Calculated properties

Q: What does r²SCAN give for C-site S in the core of the 90° C-core Shockley partial in cubic silicon carbide [F-43m] (Burgers vector 1/6⟨112⟩, line along ⟨110⟩, glide plane (111), core structure: glide set, with the double-period reconstruction, one defect per 12.3 Å of line)?
A: The S nearest-neighbour distance at the dislocation core (q = +2) is 2.20 Å, the q_Löwdin(S) at the dislocation core, defect charge q = +2 is -0.02 e, the distance of the lowest-energy site from the dislocation core centre, charge state +2 is 2.5 Å and the excess Voronoi cell volume in the defect-free core at its preferred segregation site (charge state +2) is 7.3 %.

Task: estimate the r²SCAN result for P-site S in the core of the 30° P-core Shockley partial in cubic indium phosphide [F-43m] (Burgers vector 1/6⟨112⟩, line along ⟨110⟩, glide plane (111), core structure: glide set, with its core atoms paired along the line, one defect per 16.7 Å of line).
Answer: S nearest-neighbour distance at the dislocation core (q = +1) 2.59 Å, q_Löwdin(S) at the dislocation core, defect charge q = +1 -0.27 e, distance of the lowest-energy site from the dislocation core centre, charge state +1 4.1 Å and excess Voronoi cell volume in the defect-free core at its preferred segregation site (charge state +1) -5.0 %

Q: What does r²SCAN give for sulfur on the nitrogen site at the undissociated basal-plane screw dislocation in hexagonal gallium nitride [P63mc] (Burgers vector 1/3⟨11-20⟩, line along ⟨11-20⟩, core structure: shuffle set, in the middle of a six-membered ring, one defect per 12.7 Å of line)?
A: The S nearest-neighbour distance at the dislocation core (q = +1) is 2.30 Å, the q_Löwdin(S) at the dislocation core, defect charge q = +1 is -0.13 e, the distance of the lowest-energy site from the dislocation core centre, charge state +1 is 1.4 Å and the excess Voronoi cell volume in the defect-free core at its preferred segregation site (charge state +1) is 3.2 %.